First-principles data

Calculations on Ir-substituted IrSi(011) (Si-terminated, one Si → Ir, site depth 1.5 Å) (indices refer to a cell with b < a < c) with rev-vdW-DF2 (remark: this method missed its lab check on pure metals; a whole plane shifted sideways, so it may depend on the slab's size; reference state: a whole plane shifted sideways, so it may depend on the slab's size) yield a segregation energy (from the like site 4.5 Å deep, negative if this site is favored) of -0.47 eV.